Computed values

| compound | space group | case | method | remark | result |
|---|---|---|---|---|---|
| 4H-SiC(0001) with all surface Si atoms passivated by one OH each | - | etch step (*C)3Si(OH) + HF(g) → (*C)3SiF + H2O(g) (HF replacing OH), 0.98 nm² supercell | r²SCAN+rVV10 | on the hexagonally stacked one of this polytype's two terraces | newly formed Si–F bond distance in the product state 1.61 angstrom |
| dissociation of adsorbed CCHCHC into 2 adsorbed CHC on Ru(101̄5) | - | - | r²SCAN+rVV10//rev-vdW-DF2 | the same calculation in rev-vdW-DF2 missed its lab check | transition-state energy relative to the adsorbed reactant 0.91 eV |
| gas-phase reaction Zr(NMe2)3(OiPr) → Zr(NMe2)2(OiPr) + NMe2 | - | - | a collision-limit estimate on r²SCAN-D4//PBE0-D3(BJ) | not checked against measurements | log₁₀ of the upper-bound high-pressure-limit rate coefficient in s⁻¹ at 200 °C -17.6; log₁₀ of the upper-bound high-pressure-limit rate coefficient in s⁻¹ at 300 °C -11.1; log₁₀ of the upper-bound high-pressure-limit rate coefficient in s⁻¹ at 400 °C -6.5 |
| Ga vacancy near the interface of Al2O3 on GaN(0001) | - | depth 4.2 Å in GaN, interface 2 = N-polar (0001̄) GaN meeting Al₂O₃, 4 N nearest neighbours | HSE06 hybrid DFT | one site in one model; a broken-symmetry spin state; this method missed its lab check | effective U for charge state 0 0.71 eV |
| hydroxylated rutile SnO2(110), with 4.7 terminal OH and 4.7 bridging OH per nm² | - | reaction O-GaMe2* + H2O → O-GaMe(OH)* + CH4 (co-reactant's ligand exchange; following O-H* + GaMe3 → O-GaMe2* + CH4; the grafted Ga is bonded to one O and one OH of the surface), 1.29 nm² cell | RPBE//r²SCAN+rVV10 | not checked against measurements; sensitive to the slab's thickness | pre-reaction adsorption energy, negative when bound -0.33 eV; E_rxn (separated products vs. separated reactants) -1.25 eV; reaction energy ΔE, separated reactants → adsorbed products (before desorption) -1.15 eV; energy cost of desorbing the gaseous product from the surface -0.10 eV |
| 1T-SnS₂ (monolayer, free-standing), defect: Li adatom | - | - | r²SCAN+rVV10 | - | q at E_F = E_VBM + E_g/2 1 e |
| Al(CH₃)₃_ads on copper (111) | - | - | optB88-vdW//rev-vdW-DF2 | the same calculation in rev-vdW-DF2 missed its lab check | E_ad (negative = bound) -0.85 eV; formation energy w.r.t. Al(s) + CH₄(g) + H₂(g) 0.97 eV |
| amorphous MoO3 with 4.1 OH per nm² (a model of molybdenum's native oxide) versus amorphous SiO2 with 4.1 OH per nm² | - | initial uptake of Hf(NO3)4 with no inhibitor, precursor at 10 Pa | transition-state theory on optB88-vdW//r²SCAN+rVV10 (no better than guessing on published processes) | r2SCAN+rVV10 missed its lab check on sticking probabilities; first steps on ideal surfaces, not a film's selectivity; one patch of a glass that a learned potential made; the slab has a lower form; this approach missed its lab check on selectivity | log10(rate on oxidised Mo / rate on SiO₂) at 250 °C 2.4; log10(rate on oxidised Mo / rate on SiO₂) at 350 °C 2.9 |
| H_i point defect near the interface of a-SiO₂ on a-InGaZnO₄ | - | 0.6 Å into the amorphous InGaZnO4 from interface 2, bonded to 1 O at charge +1, bonded to 1 O at charge -1, Fermi level at the VBM of amorphous InGaZnO4, against H2 molecules | HSE06 hybrid DFT | one site in one model; probably a metastable form; not checked against measurements | ΔH_f (q = 0) 2.37 eV |
| gas-phase reaction Pt(MeCp)(CH3)3 → Pt(MeCp)(CH3) + C2H6 | - | - | optB88-vdW//PBE0-D3(BJ) | the same calculation in ωB97M-V missed its lab check on main-group barriers | activation enthalpy ΔH‡ at 298 K, one step 184.3 kJ/mol |
| vapor-phase elimination of atomic H from SiH₂(PH₃) to give SiH(PH₃) | - | - | CCSD(T)//ωB97X-D3(BJ) | not checked against measurements | dissociation energy at 0 K 3.20 eV |
| WOF₂(a) → WF₂(a) + O(a) on the W(110) facet | - | - | r²SCAN+rVV10//rev-vdW-DF2 | this method puts whole depositions too far uphill | ΔE_r (each adsorbed species calculated separately) -0.76 eV |
| germanium interstitial in amorphous InGaZnO₄ | - | defect charge +4, E_F at mid-gap, mean over cells (lowest-energy site in each) | DD-PBE0 on r²SCAN geometries | not checked against measurements; a learned potential made the glass | solution energy relative to an isolated Ge atom -8.67 eV |
| decomposition of adsorbed SiH₂N(C(CH₃)(NCH(CH₃)₂))(CH(CH₃)₂) to adsorbed N,N'-diisopropylacetamidinate and adsorbed SiH₂ on the Ni termination of δ-Ni₂Si(100) (indexed with b < a < c) | - | iPr-amd: N,N'-diisopropylacetamidinate | rev-vdW-DF2 | this method missed its lab check | transition-state energy relative to the adsorbed reactant 0.53 eV |
| amorphous In-Ga oxide (In:Ga = 1:5) | - | O atom (bonded to 1 In and 2 Ga at 1.85 to 2.13 Å) (the highest in coupling of 3 such), defect-free, quenched sample 2 | r2SCAN meta-GGA | such values missed their lab check; a learned potential made the glass | ¹⁷O QCC (C_Q) 5.84 MHz; η_Q 0.48 |
| LaNi₅P₃ | Cmcm | relaxed using the r2SCAN functional, a the shortest axis and b the longest | HSE06 + Boltzmann transport with a constant relaxation time | the same calculation in r2SCAN missed its lab check on Hall coefficients for a constant mean free path | ordinary Hall effect (OHE) coefficient in a weak a-axis magnetic field at 295 K (negative for electrons) 3.02 ×10⁻¹⁰ m³/C; ordinary low-field Hall coefficient R_H for B ∥ b at 295 K (negative for electrons) 1.70 ×10⁻¹⁰ m³/C; weak-field ordinary Hall constant at 295 K for a c-axis field (positive if hole-like) 2.52 ×10⁻¹⁰ m³/C; ordinary Hall effect (OHE) coefficient averaged over orientations at 295 K (weak field, negative for electrons) 2.41 ×10⁻¹⁰ m³/C |
| wet-etch reaction in which aqueous HF cleaves the Si-O bond of SiF₃-OPO(OH)₂ (a molecular model of phosphosilicate glass) | - | 3 added explicit waters, c(etchant) = 1 mol/L, along the associative path | ωB97M-V/C-PCM//B3LYP-D4 | this method missed its lab check | effective activation Gibbs energy at 25 °C (maximum rise above the lowest preceding minimum, reactants included) 48.8 kJ/mol; log₁₀(k_TST/s⁻¹) per bond (25 °C, [etchant] = 1 M) 4.2 |
| diamond cubic Si | Fd-3m | Al on Si's site next to a vacancy of Si, charge 0, spin 1/2, about C2h symmetry, nucleus: Si with 4 Si at 2.34 to 2.36 Å, 2.36 Å from the atom with the most spin, mean of 4 alike | HSE06 hybrid DFT | sensitive to the k-mesh; the isotropic part lacks core polarization | isotropic part of the ²⁹Si hyperfine tensor -2.19 MHz; axial component b of the ²⁹Si hyperfine tensor (A∥ = a + 2b) -2.31 MHz |
| the reaction 3 MoO2F2(g) + 4 CO(g) → Mo(s) + 2 MoOF3(g) + 4 CO2(g) | - | - | ωB97M-V with measured sublimation enthalpies | this method missed its lab check | ΔH_298K for the reaction -2.80 eV |
| cleavage by aqueous H₃PO₄ of the Sn–N bond in a Sn(OH)₃-NHSn(OH)₃ cluster modeling the oxidized surface of tin nitride | - | pathway with the entering group first bound to the metal, at 1 M etchant with 3 more explicit waters | LC-ωPBE-D3(BJ)/SMD//B3LYP-D4 | this method missed its lab check; no saddle was found, so a constrained structure stands in for it; includes the metal's uptake of water; the metal may hold too few waters; forms with a further bridge, which can be much lower, were left out | Gibbs energy of the Sn–N cleavage transition state (TS2) at 25 °C measured from the reactants at infinite separation -57.3 kJ/mol |
| the reaction SiH2SiH2* → 2 SiH2* on Si-terminated MnP-type RhSi(011) (axes b < a < c) | - | - | optB88-vdW//rev-vdW-DF2 | the same calculation in rev-vdW-DF2 missed its lab check | transition-state energy relative to the adsorbed reactant 0.52 eV |
| reaction RhCp(CO)2* + O* → Rh(cyclo[CCHCHCHCH])(CO)2* + OH* on Rh(211) | - | - | rev-vdW-DF2 | this method puts whole depositions too far uphill; a bond is so stretched that an adsorbate may be little more than its pieces | ΔE_r (each adsorbed species calculated separately) 0.01 eV |
| w-AlN with 18.8% Ge and 6.25% compensating vacancies on the cation sublattice | - | stress-free, single Al₃₆Ge₉N₄₈ special quasirandom structure, collective polarization reversal through the hexagonal-BN-like intermediate | DFT (PBEsol) | not checked against measurements | transition-state energy for polarization switching, relative to the initial polar state 190.4 meV per formula unit; ΔE(reversed − initial), same dopant site occupancy 9.9 meV per formula unit; switched charge density along c divided by two (P_s) 134.6 μC/cm2 |
| β-Si₃N₄ | - | boron–boron defect pair (B(Si)–B(Si)), ground-state configuration in each charge state | DD-r²SCAN | the pair may not be bound; its two charges lie on unlike sites or axes; not checked against measurements | (2−/1−) charge transition level above the VBM 2.56 eV; linear pressure coefficient of ε(-1/-2) − E_VBM -2 meV/GPa; pressure coefficient of the (-1/-2) transition level relative to the conduction band, as depth below the CBM 16 meV/GPa |
| cuprite (Cu₂O) | - | bromine substitutional on oxygen | HSE06 hybrid DFT | this charge state isn't settled | shortest Br–Cu separation, defect charge +1 2.29 angstrom; distance of the Br atom from the lattice site, charge +1 0.63 angstrom; shortest Br–Cu separation, defect charge 0 2.34 angstrom; distance of the Br atom from the lattice site, charge 0 0.96 angstrom |
| aqueous cleavage of the Si-C bond of Si(OH)3-CH2OH (a cluster model of a low-k film, as made or after a plasma) by acid hydrolysis with H3O⁺ | - | dissociative route in 1 M etchant with 3 extra explicit solvent waters | LC-ωPBE-D3(BJ)/SMD//B3LYP-D4 | this method missed its lab check; probably too high, as the hydronium must stay beside the bond | effective activation Gibbs energy at 25 °C (maximum rise above the lowest preceding minimum, reactants included) 190.4 kJ/mol; log₁₀(k_TST/s⁻¹) per bond (25 °C, [etchant] = 1 M) -20.6 |
| low-density a-InGaZnO₄ model with ρ = 5.53 g·cm⁻³ | - | O atom (bonded to 3 In at 2.07 to 2.22 Å), quenched sample no. 4, free of defects | HSE06 on r²SCAN geometries | such values missed their lab check; a learned potential made the glass | ¹⁷O QCC (C_Q) 3.88 MHz |
| hydroxylated monoclinic ZrO₂ (1̄11) facet with 4.5 μ-OH groups per nm² | - | surface Zr atom (bonded to 6 O, and to O of the adsorbate; 1.6 Å below the adsorbate-free surface's top heavy atom) beside the adsorbed product of the step OH* + MeSO3H → O3SMe* + H2O, adsorbate coverage of 0.75 per nm² | r²SCAN on r²SCAN+rVV10 geometries | the product may have lower forms | ground-state Bader charge of Zr 2.65 e; Bader atomic charge q(Zr) in the core-hole final state, hole charge counted 2.72 e |
| [CrO₃F₂]²⁻(aq) | - | trigonal bipyramid, spin singlet | ωB97M-V/SMD//B3LYP-D4 with no outer waters | - | Wiberg index for the chromium–fluorine bond 0.35; Wiberg bond index between chromium and the oxo oxygen 1.55 |
| amorphous mixed oxide of indium, gallium and zinc in the atomic proportions 2:2:1 | - | O atom (bonded to 2 In and 1 Ga; 3.36 Å from the defect) at interstitial H (charge -1; as H on metal; nearest metals In at 2.0 Å, Ga at 2.1 Å, In at 2.2 Å, Ga at 2.6 Å and Ga at 3.0 Å) | r2SCAN meta-GGA | not checked against measurements; a learned potential made the glass; usually not the lowest form at this charge; without the cell's charged background, about 0.2 eV higher per unit of positive charge; with the core hole its sign may differ | initial-state ΔBE(O 1s) vs. the O mean in the defect-free film -0.08 eV; defect-induced initial-state shift in the O 1s binding energy of the same atom 0.03 eV |
| Al₂O₃ in the amorphous state | - | reaction Al-O + CH3OH → Al-OCH3 + H-O of one molecule with one Al-O bond, one representative bond of length 1.91 Å between the attacked Al (bound to 5 O) and the departing O (bound to 4 Al, at 91°, 92° and 156° to the bond) | PBE0-D3(BJ) on r²SCAN+rVV10 geometries | not checked against measurements; a learned potential made the glass; other bonds change too; the search is unsure in glasses with a metal; includes a lasting rearrangement of the glass | relative energy ΔE of the reactant complex (free gas + empty glass = 0) 2.55 eV |
| α-quartz SiO2 | P3221 | C on O's site next to interstitial H, charge -1, C1 symmetry, local vibrational mode: the highest of 2, mainly a stretch of C-H | r2SCAN meta-GGA | - | ω_harm 3188 cm-1; harmonic LVM frequency ω after D-for-H substitution at the defect 2338 cm-1; harmonic vibrational wavenumber after ¹²C → ¹³C isotopic substitution of the defect's C 3180 cm-1 |